DFT results

Task: estimate the DFT (r2SCAN) result for the (101) surface of BaAl2Si2 (I4/mmm) (ending in Si over Al).
Answer: mean in-plane tensile surface stress -0.1 N/m

Q: What does r²SCAN+U give for the (10-1) surface plane of SrVB$_{2}$O$_{6}$ (#2) (top layer O, then a half-occupied layer of Sr and B)?
A: The mean in-plane tensile surface stress is 1.0 N/m.

Task: estimate the DFT (r2SCAN) result for the (0001) surface of ilmenite-type ZnGeO3 (R-3) (ending in Zn over 3 O).
Answer: mean in-plane tensile surface stress -1.4 N/m

Q: What does DFT (r2SCAN) give for the (001) surface plane of GaPdYb (#62) (top layer Yb, then Pd)?
A: The mean in-plane tensile surface stress is 1.1 N/m.

Task: estimate the DFT (r2SCAN) result for the (001) surface of CeRu2P2 (I4/mmm) (ending in half a plane of Ce over P).
Answer: mean in-plane tensile surface stress 1.4 N/m

Task: estimate the DFT (r2SCAN) result for the (010) surface plane of Nb$_{3}$Sc$_{2}$Ge$_{4}$ (#62) (top layer Ge, then Sc).
Answer: mean in-plane tensile surface stress 1.8 N/m

Task: estimate the r²SCAN+rVV10 result for the (100) surface plane of β-PtI$_{2}$ (top layer I, then Pt, I and I).
Answer: mean in-plane tensile surface stress 0.0 N/m

Task: estimate the DFT (r2SCAN) result for the (001) surface plane of CuAg$_{2}$YF$_{8}$ (#2) (top layer a half-occupied layer of Cu, then F).
Answer: mean in-plane tensile surface stress 0.4 N/m